DFT results

With TASK, we obtain for a Si dangling bond (backed by two N and one O) with Sb in place of the Si near the interface of SiO2 on Si3N4 (0.7 Å into the a-Si3N4 from interface 2) (remark: one site in one model; shallow levels aren't counted) a stable charge state at the a-Si3N4 VBM of 0.00 e and a thermodynamically stable charge state for E_F at the a-Si3N4 CBM of -2 e.